When NaInTe2 in I4/mcm is calculated with LAK, the formation energy from the elements is -0.71 eV per atom.